{"compound": "Ge2SSe", "system": "sheet", "method": "PBEsol", "theoretical direct band gap [eV]": 1.044}
{"compound": "Si2CGe", "space_group": "P-4m2", "system": "-3% uniaxial strain along [100]", "method": "PBE", "lattice parameter c [angstrom]": 5.161, "density [g/cm^3]": 3.851, "average nearest-neighbor distance [angstrom]": 2.065, "d_min(Si–first shell) [angstrom]": 1.963, "d_max from Si to its first coordination shell [angstrom]": 2.007, "mean transverse normal strain [%]": 1.179}